crystal, symmetry, system, theory, remark, result
K2TcCl6, -, "(111) film, about 11 Å thick", HSE06, -, N(E) within ~0.2 eV of EF 0.703 states/eV per atom
BaRuRhP2, I-4m2, -, HSE06, -, N(E) within ~0.4 eV of EF 0.292 states/eV per atom
SrTe2, I4/mcm, "neutral Te monovacancy (VTe), 48-atom cell, Te-rich", r2SCAN, -, ΔEf 0.99 eV
CsRhSe2, P-3m1, -, PBEsol, -, elastic modulus C13 33.83 GPa; elastic modulus C33 98.54 GPa; elastic modulus C44 27.51 GPa; VRH Poisson's ratio 0.276; aggregate compressional wave velocity VP 3.895 km/s; polycrystalline transverse sound velocity 2.166 km/s
Ni3Co2Pt, Pm, -, PET-OMat-S (machine-learned potential), -, V/N 11.8 A^3/atom
Zn7S4Se3, R3, "Cl at the Se position (ClSe), 1 in 6", HSE06, -, substitutional energy 1.84 eV
NbTi2Si2C5, P3m1, "neutral C-on-Si antisite (site 1 of 2), 30-atom cell", r2SCAN, -, mean radial shift ⟨Δr⟩ of the defect's first neighbours (negative if inward) -0.244 Å; maximum host-atom displacement 0.362 Å
Ag7Al3, P-1, "Zn at the Al position (ZnAl) (next to 12 Ag), 1 in 9", r2SCAN, doubtful, substitutional energy 0.05 eV
PdAg8 (110), I4/mmm, 12.1 Å film, LDA, -, electron work function 4.51 eV
Fe8Si, I4/mmm, "(101) surface, 9.3 Å film", vdW-DF-cx, -, N(E) within ~0.2 eV of EF 1.015 states/eV per atom; spin polarisation of the electronic states near the Fermi level -23.03 %; maximum local spin moment 2.812 μ_B
Pd5AuAs, P4/mmm, "neutral Pd monovacancy (VPd) (11-fold site), 28-atom cell, from the pure elements", HSE06, doubtful: it includes the strain energy of another functional's geometry, ΔEf 1.36 eV
H-phase Ti2AlN, -, "Ag at the Al position (AgAl), 25% Ag", r2SCAN, -, cell parameter a 2.981 Å; unit-cell edge length c 13.70 Å; average distance from the dopant site to its 12 nearest neighbors 2.947 Å; volume change per atom 0.855 %
K2SCl4Br2 (101), I4/m, 5.7 Å film, HSE06, -, computed electronic band gap 3.03 eV
Pd5Ag4Zn, P4/mmm, "neutral Ag monovacancy (VAg) (site 2 of 2), 40-atom cell", MS-PBEl, -, N(E) within ~0.4 eV of EF 0.533 states/eV per atom
MgWRh2, P4/mmm, "(110) surface, 4.0 Å film", PET-OMat-S (machine-learned potential), -, surface formation energy 2.22 J m⁻²
Y4AgZn (110), P4/mmm, 10.0 Å film, HLE17, -, electron work function 3.22 eV